Simulation summary

gas-phase reaction Mg(OMe)2 + H2O → Mg(OH)(OMe) + MeOH | PBE0-D3(BJ) | magnitude of the imaginary frequency at the transition state 791 cm⁻¹ | O···H separation in the TS structure for the bond undergoing scission 1.201 Å | Mg···O separation in the TS structure for the bond undergoing scission 1.930 Å | O···H separation in the TS structure for the nascent bond 1.225 Å | Mg···O separation in the TS structure for the nascent bond 1.960 Å
gas-phase reaction Ru(dmpd)2 → Ru(CH3C(CH2)CHC(CH2)CH2) + Hdmpd, Hdmpd: 2,4-dimethyl-1,3-pentadiene, dmpd: 2,4-dimethylpentadienyl | PBE0-D3(BJ) | magnitude of the imaginary frequency at the transition state 1969 cm⁻¹ | TS C···H distance (bond cleavage) 1.641 Å | TS Ru···C distance (bond cleavage) 2.33 Å | TS C···H distance (bond formation) 1.386 Å
gas-phase reaction MoOCl3 + NH3 → MoOCl2(NH2) + HCl | PBE0-D3(BJ) | magnitude of the imaginary frequency at the transition state 219 cm⁻¹ | N···H separation in the TS structure for the bond undergoing scission 1.830 Å | Mo···Cl separation in the TS structure for the bond undergoing scission 2.786 Å | Cl···H separation in the TS structure for the nascent bond 1.329 Å | Mo···N separation in the TS structure for the nascent bond 1.993 Å
gas-phase reaction Ir(thd)(chd) + H2 → IrH(chd) + Hthd, chd: 1,3-cyclohexadiene, thd: 2,2,6,6-tetramethyl-3,5-heptanedionato | PBE0-D3(BJ) | magnitude of the imaginary frequency at the transition state 557 cm⁻¹ | d‡(H···H), breaking bond 0.964 Å | Ir···O separation in the TS structure for the bond undergoing scission 3.022 Å | O···H separation in the TS structure for the nascent bond 1.409 Å | Ir···H separation in the TS structure for the nascent bond 1.696 Å
gas-phase reaction BCl2(NHiPr) → BHCl2 + HN=CMe2 | PBE0-D3(BJ) | magnitude of the imaginary frequency at the transition state 366 cm⁻¹ | C···H separation in the TS structure for the bond undergoing scission 1.821 Å | B···N separation in the TS structure for the bond undergoing scission 1.594 Å | B···H separation in the TS structure for the nascent bond 1.254 Å
the gas-phase reaction Ti(C5Me5)H(OMe)2 → Ti(C5Me5)(OMe) + MeOH | PBE0-D3(BJ) | magnitude of the imaginary frequency at the transition state 1165 cm⁻¹ | Ti···H separation in the TS structure for the bond undergoing scission 1.866 Å | Ti···O separation in the TS structure for the bond undergoing scission 1.970 Å | O···H separation in the TS structure for the nascent bond 1.181 Å
gas-phase reaction In(dmap)3 + H2O → In(OH)(dmap)2 + Hdmap, dmap: 1-dimethylamino-2-propoxo | PBE0-D3(BJ) | magnitude of the imaginary frequency at the transition state 682 cm⁻¹ | O···H separation in the TS structure for the bond undergoing scission 1.203 Å | In···O separation in the TS structure for the bond undergoing scission 2.374 Å | O···H separation in the TS structure for the nascent bond 1.216 Å | In···O separation in the TS structure for the nascent bond 2.245 Å
gas-phase reaction P(iPr)3 → PH(iPr)2 + propene | PBE0-D3(BJ) | magnitude of the imaginary frequency at the transition state 987 cm⁻¹ | C···H separation in the TS structure for the bond undergoing scission 1.958 Å | P···C separation in the TS structure for the bond undergoing scission 1.812 Å | P···H separation in the TS structure for the nascent bond 1.455 Å
gas-phase reaction B(vinyl)Cl2 → BHCl2 + C2H2 | PBE0-D3(BJ) | magnitude of the imaginary frequency at the transition state 398 cm⁻¹ | C···H separation in the TS structure for the bond undergoing scission 1.833 Å | B···C separation in the TS structure for the bond undergoing scission 1.717 Å | B···H separation in the TS structure for the nascent bond 1.224 Å
gas-phase reaction SiH3Me + NH3 → SiH3(NH2) + CH4 | PBE0-D3(BJ) | magnitude of the imaginary frequency at the transition state 1185 cm⁻¹ | N···H separation in the TS structure for the bond undergoing scission 1.166 Å | Si···C separation in the TS structure for the bond undergoing scission 2.342 Å | C···H separation in the TS structure for the nascent bond 1.560 Å | Si···N separation in the TS structure for the nascent bond 1.876 Å
gas-phase reaction SiH3(NEtMe) → SiH4 + MeN=CHMe | PBE0-D3(BJ) | magnitude of the imaginary frequency at the transition state 858 cm⁻¹ | C···H separation in the TS structure for the bond undergoing scission 1.967 Å | Si···N separation in the TS structure for the bond undergoing scission 1.833 Å | Si···H separation in the TS structure for the nascent bond 1.755 Å
gas-phase reaction Ir(EtCp)(C2H4)2 + NH3 → Ir(NH2)(C2H4)2 + EtCpH | PBE0-D3(BJ) | magnitude of the imaginary frequency at the transition state 393 cm⁻¹ | N···H separation in the TS structure for the bond undergoing scission 1.706 Å | Ir···C separation in the TS structure for the bond undergoing scission 3.269 Å | C···H separation in the TS structure for the nascent bond 1.168 Å | Ir···N separation in the TS structure for the nascent bond 2.048 Å